DFT results

DFT-r2SCAN gives YSb3Se6(010) in Pmn2_1 an ionisation energy of 5.43 eV. AMSET without the carriers' screening of phonons (r2SCAN's bands fitted to HSE06's, with spin-orbit coupling) gives NaYSnTe3 in C2/m (temperature: 600, bands: hse06, carriers: holes, doping: 19) a S (AMSET, p = 10¹⁹ cm⁻³, T = 600 K) of 212 μV/K. Boltzmann equation in the hybrid HSE06 predicts that ordered Cd0.5Zn0.5SiP2 in I-4 has a HSE06 BTE fraction of phonon thermal conductivity arising from intermode tunneling at room temperature of 0.55 %, a max-to-min anisotropy ratio of the phonon thermal conductivity at room temperature from HSE06 BTE calculations of 1.05, a lattice thermal conductivity along the least conductive direction at room temperature (BTE, HSE06) of 15.57 W/mK, an average fractional linewidth Γ/ω at room temperature from the HSE06 phonon BTE of 0.70 %, an average lattice thermal conductivity at room temperature from the Boltzmann transport equation (HSE06) of 16.12 W/mK and an orientation-averaged phonon thermal conductivity at room temperature for a crystallite size of 20 nm, calculated with the HSE06 hybrid functional of 2.3 W/mK. Boltzmann equation in r2SCAN gives MgZr4N6 in C2/m (temperature: 300) an average lattice thermal conductivity at room temperature from the Boltzmann transport equation with r2SCAN of 9.53 W/mK, a lowest directional κ_L at room temperature (r2SCAN, phonon BTE) of 7.21 W/mK, a ratio of largest to smallest principal lattice thermal conductivity at room temperature from the phonon Boltzmann equation at the r²SCAN level of 1.92, a r2SCAN BTE mode-averaged phonon linewidth normalized by frequency at room temperature of 1.97 % and an off-diagonal share of the lattice thermal conductivity at room temperature from r2SCAN Boltzmann transport of 4.66 %. Boltzmann equation in the hybrid HSE06 predicts that CuAl2Si2As5 in C2 has a max-to-min anisotropy ratio of the phonon thermal conductivity at room temperature from HSE06 BTE calculations of 1.13, a lattice thermal conductivity along the least conductive direction at room temperature (BTE, HSE06) of 22.08 W/mK, an average fractional linewidth Γ/ω at room temperature from the HSE06 phonon BTE of 0.45 % and an average lattice thermal conductivity at room temperature (HSE06) of 23.5 W/mK. DFT-r2SCAN predicts that MgGa11Nb3O24(20-1) in Cm has a γ_surf of 0.88 J/m^2. DFT-r2SCAN gives BaLaNbVO6 in I-4 an atomic volume of 13.1 Å³/atom. r2SCAN+rVV10 predicts that Be5Sb2SiTe4 in P-4m2 has an atomic volume of 23.1 Å³/atom.